Computed values

At the r²SCAN with HSE06 band edges level, the interface between W₃Al and a-ZrO₂ (remark: a learned potential made the glass; doubtful) shows a Schottky barrier height for holes of 3.94 eV.